First-principles data

Pt₂GeSi (space group No. 26) by r²SCAN → calculated band gap with spin-orbit coupling 0.00 eV
V7Sn (space group I4/mmm) by r²SCAN → Curie Weiss temperature -410 K